Computed values

1. cleavage of adsorbed SiI3OCH(CH2N(CH3)2)(CH3) into surface-bound 1-dimethylamino-2-propoxide and SiI3 fragments on Ni/Si-terminated NiSi(111), dmap: 1-dimethylamino-2-propoxide: optB88-vdW//rev-vdW-DF2 (remark: not checked against measurements) reaction energy at infinite separation of the adsorbed species -1.11 eV
2. reaction Mo((CH3)3CNH)(NH2)* → Mo((CH3)3CNH2)(NH)* on Mo/N-terminated β-Mo2N(001): optB88-vdW//rev-vdW-DF2 (remark: the same calculation in rev-vdW-DF2 missed its lab check; the program warned about an electronic state) energy barrier for the surface reaction from the adsorbed initial state 2.19 eV
3. Si(001)-(2×1) slab with the remaining surface sites passivated by hydrogen, band of the antisymmetric deformation of CH3 bonded to Si (2 modes per cell) at the reacting site after the step SiH3CH3(g) → SiH2CH3* + H* (at the two atoms of one dimer (bare Ge and bare Ge)), A_cell = 2.4 nm²: PBEsol (remark: the product may have lower forms) intensity-weighted band center in the harmonic approximation 1372 cm^-1
4. the reaction Al(CH3)ClI* → Al(CH3)I* + Cl* on Al-terminated Al3Ti(110): rev-vdW-DF2 (remark: this method missed its lab check) energy barrier for the surface reaction from the adsorbed initial state 0.21 eV, E_TS relative to the gas-phase reactant -1.68 eV
5. O_S adjacent to V_S in the same S plane, free-standing 2H-MoS2 single layer: HSE06 (remark: such sites, shapes and spins missed their lab check) N_↑ − N_↓ (q = +1) 1 μB, nearest-neighbor distance of the O atom (to Mo) in the +1 charge state 2.00 Å, Bader charge of the O atom in charge state +1 -1.08 e, N_↑ − N_↓ (q = 0) 0.0 μB, nearest-neighbor distance of the O atom (to Mo) in the 0 charge state 2.02 Å, Bader charge of the O atom in charge state 0 -1.08 e
6. gaseous cyclo[C(CCH)CHCHCHCHCH], at 10 Pa with 100 Pa N2 as the bath gas: unimolecular rate theory on ωB97M-V//PBE0-D3(BJ) (remark: this method missed its lab check on main-group rates; faster routes may be missing) log k upper limit (base 10, k in s⁻¹) for total one-step unimolecular decomposition at 100 °C -49.2, log k upper limit (base 10, k in s⁻¹) for total one-step unimolecular decomposition at 200 °C -35.1, log k upper limit (base 10, k in s⁻¹) for total one-step unimolecular decomposition at 300 °C -25.9, log k upper limit (base 10, k in s⁻¹) for total one-step unimolecular decomposition at 400 °C -19.4
7. reaction Al(acac)(CH3)* → Al(acac)* + CH3* on Al/Rh-terminated RhAl(110), acac: acetylacetonate: r2SCAN+rVV10//rev-vdW-DF2 (remark: this method puts whole depositions too far uphill) reaction energy at infinite separation of the adsorbed species 0.24 eV
8. O interstitial in amorphous In-Zn-O (In:Zn = 2:1), at a site where it rests at charge 0 as a peroxide ion, with O bonded to Zn at 2.03 Å, In at 2.18 Å, Zn at 2.44 Å, and O bonded to Zn at 2.09 Å, In at 2.28 Å, In at 2.56 Å: HSE06 (remark: a learned potential made the glass; not checked against measurements, and a related check on crystals missed; a single hole may be bound too weakly; one site in one model) effective electron–electron correlation energy U -0.87 eV
9. ionizing electron–molecule collision e + B(SH) → SH + B⁺ + 2e in the gas phase: CCSD(T)//ωB97X-D3(BJ) (remark: not checked against measurements) thermochemical onset at 0 K 12.30 eV
10. 1,3-cyclohexadiene adsorbed on Cu(111), chd: 1,3-cyclohexadiene: detailed balance with unit sticking on optB88-vdW//rev-vdW-DF2 (remark: the same calculation in rev-vdW-DF2 missed its lab check on binding energies) log10(k_des/s⁻¹) at 200 °C 8.8, log10(k_des/s⁻¹) at 300 °C 10.1, log10(k_des/s⁻¹) at 400 °C 10.9
11. Rh single atom + V_S(top) in free-standing 1T-PtS2 monolayer, initial adsorption site, atom arriving from below: r2SCAN+rVV10 atoms-in-molecules (AIM) charge on Rh 0.42 e, Hirshfeld magnetic moment of Rh 0.83 μB, total spin moment M_tot 1 μB, minimum Rh–S separation 2.20 Å, minimum Rh–Pt separation 2.67 Å
12. Si(OEt)4 adsorbed on chlorinated monoclinic HfO2(-111), with 2.3 terminal Cl and 6.9 bridging Cl per nm², adsorbed as the whole molecule, 0.76 per square nanometre: r2SCAN+rVV10 total Bader charge summed over the adsorbate atoms, net of nuclear charge 0.01 e, adsorption-induced vacuum level shift -0.18 eV
13. wurtzite Al0.75Sc0.25N with B on 8.33% of the cation sites, (0001) film at -3% biaxial strain, one quasi-random Al32Sc12B4N48 cell, uniform polarization reversal through the layered hexagonal structure: r2SCAN+rVV10 P_s along c (ΔP/2) 137.0 μC/cm², mean anion displacement relative to the cations 1.246 Å, average dynamical charge per anion along the switching path -2.93 e
14. NbF5 + SiCl4 → NbClF4 + SiCl3F (gas-phase ligand exchange): ωB97M-V//ωB97X-D3(BJ) Eckart-barrier tunneling enhancement factor at the highest saddle point at 100 °C 1, Eckart-barrier tunneling enhancement factor at the highest saddle point at 200 °C 1, Eckart-barrier tunneling enhancement factor at the highest saddle point at 300 °C 1, Eckart-barrier tunneling enhancement factor at the highest saddle point at 400 °C 1
15. bare W(110) slab, reaction [C4H7O]* + Mo(CO)6 → [C4H7O]Mo(CO)5* + CO at a full inhibitor layer of butanal (bound by butanal → C4H7O* + ½ H2; 4.0 per nm²), lateral cell area 1.48 nm², under 10 Pa of gas: transition-state theory on r2SCAN+rVV10 (remark: not checked against measurements; from a constrained structure, not a true saddle; the separated products may be too high; with estimated vibrations) log10 of the site-normalized net reaction rate in s⁻¹ at 150 °C, with competing channels neglected -19.9, log10 of the site-normalized net reaction rate in s⁻¹ at 250 °C, with competing channels neglected -16.6, log10 of the site-normalized net reaction rate in s⁻¹ at 350 °C, with competing channels neglected -14.3
16. diffusion of the Mo vacancy along the coincidence interface of tetragonal MoSi2(110) with bcc Ta(110), domain matching at 3:7 surface unit cells, 24.7° twist, Ta carrying strains of 1.4% and -3.1%: RPBE (remark: the same calculation in r2SCAN missed its lab check; an idealized interface) activation energy for migration along [-111] 3.53 eV, in-plane hopping barrier perpendicular to [-111] 3.57 eV, migration barrier along the easiest direction, referenced to bulk -1.80 eV, migration barrier in the easiest direction minus the bulk's, plus the segregation energy -2.80 eV
17. bare Ru(0001) slab, reaction Hf(OtBu)4 → Hf(OtBu)3* + OtBu* (Hf(OtBu)4 = tetrakis(tert-butoxo)hafnium) at a full inhibitor layer of 3-hexyne (bound by hexyne → C6H9* + ½ H2; 3.2 per nm²), lateral cell area 1.57 nm², under 10 Pa of gas: transition-state theory on rev-vdW-DF2//r2SCAN+rVV10 (remark: not checked against measurements; from a constrained structure, not a true saddle; the final products' energy is unknown; the inhibitors move aside, over an unknown barrier; with estimated vibrations) log10 of the site-normalized net reaction rate in s⁻¹ at 150 °C, with competing channels neglected -61.4, log10 of the site-normalized net reaction rate in s⁻¹ at 250 °C, with competing channels neglected -50.7, log10 of the site-normalized net reaction rate in s⁻¹ at 350 °C, with competing channels neglected -43.3
18. SiCl2 adsorbed on Si-terminated ZrSi2(021) (axes c < a < b): RPBE//rev-vdW-DF2 (remark: the same calculation in rev-vdW-DF2 missed its lab check) adsorption energy E_ads (negative = bound) -1.68 eV, formation energy w.r.t. HCl(g) + SiH4(g) + H2(g) -1.77 eV
19. 4H-CSi in P63mc, complex formed by an interstitial H atom and P incorporated on the Si sublattice, hexagonal Si site, spin moment 1 μB in charge state +1 and 0 μB in charge state 0, metastable in charge state +1: HSE06 (remark: one charge is never the lowest (negative U)) mass-weighted displacement ΔQ between charge states +1 and 0 1.32 amu^½ Å, maximum atomic displacement between charge states +1 and 0 0.29 Å
20. reaction Ir(EtCp)(CO)2* + O* → Ir(cyclo[C(CHCH3)CHCHCHCH])(CO)2* + OH* on Ir(111): optB88-vdW//rev-vdW-DF2 (remark: the same calculation in rev-vdW-DF2 missed its lab check) reaction barrier referenced to the separately adsorbed reactants 1.20 eV
21. a-SiO2 (4.1 OH/nm²), C atom (in a molecule with no bond to the surface; bonded to 2 H and 2 C) of intact adsorbed EtCOOH, areal coverage of 0.69 per square nanometer: HSE06 ΔSCF on r2SCAN+rVV10 geometries (remark: its lab check passed, but had no case like this; one small patch, and a learned potential made the glass; the surface is metastable, as it has a lower form) C 1s binding energy (referenced to the vacuum level of the adsorbate-free surface, calibrated to one measured line) 290.61 eV
22. NiCl2(10-14), ligand transfer Cl* + HCOOH → HCOO* + HCl, which hands HCOO to a top Ni atom (originally bonded to 5 Cl), 1.44 nm² cell: r2SCAN+rVV10 oxygen-nickel distance in the transition-state geometry, for the bond that forms 1.99 Å, hydrogen-chlorine distance in the transition-state geometry, for the bond that forms 1.31 Å, H-O separation at the saddle point (bond broken in the reaction) 1.91 Å, r‡(Cl-Ni), shorter of two cleaved bonds 2.58 Å, Cl-Ni interatomic distance at the saddle point, longer of two bonds the reaction breaks 2.71 Å, minimum possible magnitude of the TS imaginary frequency 192 cm^-1
23. formation of a rearranged Si(CF3)⁺ ion via e⁻ + SiH(CF3) → Si(CF3)⁺ + H + 2e⁻ in the gas phase: B2GP-PLYP-D3(BJ)//ωB97X-D3(BJ) (remark: not checked against measurements) thermochemical onset at 0 K 9.72 eV
24. β-Si3N4(0001) slab carrying 6.0 OH and 6.0 NH surface groups per nm², (2,4-dimethylpentadienyl)(ethylcyclopentadienyl)ruthenium adsorbed, slab cell with a surface area of 1.50 nm²: transition-state theory on optB88-vdW//r2SCAN+rVV10 (remark: not checked against measurements; the slab has a lower form) molecular desorption activation energy from the local Arrhenius slope at 250 °C 1.01 eV, common logarithm of k_des in s⁻¹ for the molecularly adsorbed species leaving intact at 150 °C 5.9, common logarithm of k_des in s⁻¹ for the molecularly adsorbed species leaving intact at 250 °C 8.2, common logarithm of k_des in s⁻¹ for the molecularly adsorbed species leaving intact at 350 °C 9.8, common logarithm of k_des in s⁻¹ for the molecularly adsorbed species leaving intact at 450 °C 10.9
25. the gas-phase protolysis MoO2I2 + CH3OH → MoO2(CH3O)I + HI: PW6B95-D3(BJ)//ωB97X-D3(BJ) (remark: the same calculation in ωB97M-V missed its lab check on activation energies) enthalpy of activation at 298 K (singlet pathway, from separated reactants) 44.2 kJ/mol
26. CaCu5-type Pt5Sr, r²SCAN geometry: r2SCAN + spin-orbit coupling + Boltzmann transport with a constant mean free path (remark: not checked against measurements) Δρ_⊥/ρ_0 (orbital, averaged over three axes, Bλ = 100 T·nm) 1.7 %, Δρ_⊥/ρ_0 (orbital, averaged over three axes, Bλ = 1000 T·nm) 48 %, three-axis-averaged longitudinal orbital magnetoresistance at Bλ = 100 T·nm 0.55 %, three-axis-averaged longitudinal orbital magnetoresistance at Bλ = 1000 T·nm 10 %
27. P21/c monoclinic phase of ZrO2 with Lu dopants on 6.25% of cation sites and Ta co-dopants on 6.25%, zero stress, one Zr28Lu2Ta2O64 special quasirandom structure (SQS): HSE06 (remark: not checked against measurements) shortest pseudocubic lattice parameter 5.151 Å, b_pc (a_pc ≤ b_pc ≤ c_pc) 5.197 Å, largest pseudocubic lattice parameter 5.325 Å
28. FeSi-type CoSi, r²SCAN geometry: HSE06 + Boltzmann transport with a constant mean free path (remark: the same calculation in r2SCAN missed its lab check; its Fermi surface is small, so slight doping could change this greatly; may not be converged) low-field ordinary Hall constant at 295 K (positive if hole-like) -190 ×10⁻¹⁰ m³/C
29. amorphous indium gallium zinc oxide with an atomic ratio of In:Ga:Zn = 2:1:1, O atom (neighbours Zn at 1.90 Å (which has 3 O), In at 2.10 Å (4 O), Ga at 2.16 Å (4 O), In at 2.37 Å (6 O); 2.61 Å from the defect) at an O vacancy (charge +1; the missing O was bonded to 1 In, 1 Ga and 1 Zn; nearest metals Ga at 1.8 Å, In at 2.3 Å, Zn at 2.6 Å, Ga at 3.4 Å and Zn at 3.5 Å): HSE06 on r2SCAN geometries (remark: not checked against measurements; a learned potential made the glass; it may ionize in a larger cell; this form is never the stable one in HSE06) isotropic component of the ¹⁷O hyperfine tensor -130 MHz, smallest-magnitude ¹⁷O A-tensor principal component -112 MHz, ¹⁷O hyperfine principal value (intermediate in magnitude) -113 MHz, largest-magnitude principal value of the ¹⁷O hyperfine tensor -164 MHz
30. F interstitial in amorphous Ga-Zn-O (Ga:Zn = 1:5), site occupied as fluoride at defect charge -1, Zn cations 2.02, 2.04 and 2.37 Å from F, electron chemical potential at the CBM, ½F2 reference state: HSE06 (relaxed in HSE06) (remark: a learned potential made the glass; not checked against measurements; one site in one model; includes a lasting rearrangement of the glass) E_form, charge state -1 -3.43 eV
31. Cu2O(100) with 5.6 bridging OH/nm² (model of native copper oxide), reaction O-H* + MoF6 → O-MoF5* + HF, lateral cell area 1.43 nm², under 10 Pa of gas: transition-state theory on HSE06-D3(BJ)//r2SCAN+rVV10 (remark: r2SCAN+rVV10 missed its lab check on sticking probabilities; a spin crossing wasn't calculated; a structure isn't fully relaxed; an electron probably moves on adsorption; its electronic state is in doubt; the adsorbed molecule is an ion) log10 of the site-normalized net reaction rate in s⁻¹ at 150 °C, with competing channels neglected 4.1, log10 of the site-normalized net reaction rate in s⁻¹ at 250 °C, with competing channels neglected 4.2, log10 of the site-normalized net reaction rate in s⁻¹ at 350 °C, with competing channels neglected 4.2, log10 of the site-normalized net reaction rate in s⁻¹ at 450 °C, with competing channels neglected 4.1
32. NZr in Fm-3m, Ti diffusion by exchange with a vacancy, Zr-site substitutional–vacancy pair, vacancy also on the Zr site: optB86b-vdW on r2SCAN geometries (remark: the same calculation in r2SCAN missed its lab check) Q at fixed vacancy concentration 3.94 eV